Calculated properties

[r2SCAN+rVV10] amorphous SiO2 with a surface OH density of 4.1 nm⁻², band of the O-H stretch of OH bonded to Hf (the lower in wavenumber of 2 such; one mode per cell) at the reacting site before the step O-H* + O-Hf(OH)3* → (O)2Hf(OH)2* + H2O (earlier: HfCl4 binds at O-H and loses Cl as HCl, then H2O replaces the grafted group's Cl with OH, releasing HCl (three times)), 1.5 nm² cell (remark: not checked against measurements; one small patch, and a learned potential made the glass): infrared intensity (per cell, field normal to the surface) = 29 km/mol